First-principles data

Formula	Symmetry	Case	Theory	Transition level above valence band (+1/0) [eV]	Transition level below conduction band (+1/0) [eV]	Transition level above valence band (0/-2) [eV]	Transition level below conduction band (0/-2) [eV]
CdCON2H4Cl2	P-1, #2	Eu dopant on a Cd site	HSE06 hybrid DFT	2.00	3.25	4.83	0.43